Calculated properties

Calculations on Cr on Pb's site in tetragonal PbTiO3 in P4mm with r²SCAN yield a distance from the Cr atom to its nearest neighbour, O (charge +3) of 1.55 Å, a displacement of the Cr atom from the lattice site (charge +3) of 0.93 Å, a distance from the Cr atom to its nearest neighbour, O (charge +1) of 1.86 Å, a displacement of the Cr atom from the lattice site (charge +1) of 0.76 Å, a distance from the Cr atom to its nearest neighbour, O (charge 0) of 1.96 Å and a displacement of the Cr atom from the lattice site (charge 0) of 1.25 Å.
With HSE, we obtain for the Cr_Sn defect in rutile tin(IV) oxide in P42/mnm (remark: this charge state isn't settled) a distance from the Cr atom to its nearest neighbour, O (charge +2) of 1.68 Å, a displacement of the Cr atom from the lattice site (charge +2) of 0.27 Å, a distance from the Cr atom to its nearest neighbour, O (charge +1) of 1.89 Å and a displacement of the Cr atom from the lattice site (charge +1) of 0.00 Å.
Calculations on the Cr_Ga defect in monoclinic gallia (4i lattice site, nearest-neighbour shell of 6 O atoms, mean separation 2.00 Å) with r²SCAN yield a distance from the Cr atom to its nearest neighbour, O (charge +2) of 1.80 Å, a displacement of the Cr atom from the lattice site (charge +2) of 0.04 Å, a distance from the Cr atom to its nearest neighbour, O (charge +1) of 1.85 Å, a displacement of the Cr atom from the lattice site (charge +1) of 0.03 Å, a distance from the Cr atom to its nearest neighbour, O (charge 0) of 1.96 Å and a displacement of the Cr atom from the lattice site (charge 0) of 0.05 Å.
With r²SCAN, we obtain for the Cr_Hf defect in polar orthorhombic hafnium dioxide in Pca21 a distance from the Cr atom to its nearest neighbour, O (charge +2) of 1.64 Å, a displacement of the Cr atom from the lattice site (charge +2) of 0.24 Å, a distance from the Cr atom to its nearest neighbour, O (charge +1) of 1.65 Å, a displacement of the Cr atom from the lattice site (charge +1) of 0.29 Å, a distance from the Cr atom to its nearest neighbour, O (charge -1) of 1.96 Å and a displacement of the Cr atom from the lattice site (charge -1) of 0.28 Å.
Calculations on Cr on Li's site in ferroelectric LiNbO3 in R3c with r²SCAN yield a distance from the Cr atom to its nearest neighbour, O (charge +5) of 1.69 Å, a displacement of the Cr atom from the lattice site (charge +5) of 0.05 Å, a distance from the Cr atom to its nearest neighbour, O (charge +4) of 1.69 Å, a displacement of the Cr atom from the lattice site (charge +4) of 0.12 Å, a distance from the Cr atom to its nearest neighbour, O (charge +3) of 1.80 Å and a displacement of the Cr atom from the lattice site (charge +3) of 0.16 Å.
With r²SCAN, we obtain for Cr on Zr's site in ZrO2 in Pca21 a distance from the Cr atom to its nearest neighbour, O (charge +2) of 1.64 Å, a displacement of the Cr atom from the lattice site (charge +2) of 0.25 Å, a distance from the Cr atom to its nearest neighbour, O (charge +1) of 1.64 Å, a displacement of the Cr atom from the lattice site (charge +1) of 0.31 Å, a distance from the Cr atom to its nearest neighbour, O (charge -2) of 2.02 Å and a displacement of the Cr atom from the lattice site (charge -2) of 0.21 Å.
With DD-RSH-CAM, we obtain for Cr on Ti's site in cubic SrTiO3 in Pm-3m a distance from the Cr atom to its nearest neighbour, O (charge +2) of 1.63 Å, a displacement of the Cr atom from the lattice site (charge +2) of 0.23 Å, a distance from the Cr atom to its nearest neighbour, O (charge 0) of 1.90 Å, a displacement of the Cr atom from the lattice site (charge 0) of 0.00 Å, a distance from the Cr atom to its nearest neighbour, O (charge -1) of 1.98 Å and a displacement of the Cr atom from the lattice site (charge -1) of 0.00 Å.
Calculations on Cr on Al's site in MgAl2O4 spinel in Fd-3m with DD-RSH-CAM yield a distance from the Cr atom to its nearest neighbour, O (charge +3) of 1.73 Å, a displacement of the Cr atom from the lattice site (charge +3) of 0.02 Å, a distance from the Cr atom to its nearest neighbour, O (charge +1) of 1.89 Å, a displacement of the Cr atom from the lattice site (charge +1) of 0.00 Å, a distance from the Cr atom to its nearest neighbour, O (charge 0) of 1.97 Å and a displacement of the Cr atom from the lattice site (charge 0) of 0.00 Å.